{"formula": "(111) surface of silicon with every outermost atom terminated by a single hydrogen atom", "case": "etch step (*Si)GeH3 + H2O(g) → *SiH + GeH3(OH)(g) (H2O breaking the last Ge-Si back bond), supercell cross-section 1.15 nm²", "xc": "transition-state theory on HSE06-D3(BJ)//r2SCAN+rVV10", "remark": "r2SCAN+rVV10 missed its lab check on barriers", "log10 of the rate of crossing the barrier in s⁻¹ (from the gas at 1 Torr, per free site, 25 °C)": -27.0, "log10 of the rate of crossing the barrier in s⁻¹ (from the gas at 1 Torr, per free site, 250 °C)": -14.5, "log10 of the rate of crossing the barrier in s⁻¹ (from the gas at 1 Torr, per free site, 600 °C)": -7.8, "log10 of the rate constant of crossing the barrier in s⁻¹ (from the adsorbed state, 25 °C)": -21.0}
{"formula": "silanol-terminated SiO₂(101) in the α-cristobalite structure, αOH = 4.9 OH/nm² (single silanols only)", "case": "reaction O-Si(nPr)Cl2* + H2O → O-SiCl2(OH)* + C3H8 (co-reactant's ligand exchange; following O-H* + Si(nPr)Cl3 → O-Si(nPr)Cl2* + HCl; the grafted Si is bonded to one O of the surface), periodic surface cell, 1.63 nm²", "xc": "transition-state theory on ωB97M-V//r2SCAN+rVV10", "remark": "r2SCAN+rVV10 missed its lab check on barriers; a higher saddle may lie on the way", "log10 of the rate of crossing the barrier in s⁻¹ (from the gas at 1 Torr, per free site, 100 °C)": -21.1, "log10 of the rate of crossing the barrier in s⁻¹ (from the gas at 1 Torr, per free site, 200 °C)": -16.4, "log10 of the rate of crossing the barrier in s⁻¹ (from the gas at 1 Torr, per free site, 300 °C)": -13.3, "log10 of the rate of crossing the barrier in s⁻¹ (from the gas at 1 Torr, per free site, 400 °C)": -11.1, "log10 of the rate constant of crossing the barrier in s⁻¹ (from the adsorbed state, 100 °C)": -18.9, "log10 of the rate constant of crossing the barrier in s⁻¹ (from the adsorbed state, 200 °C)": -12.5}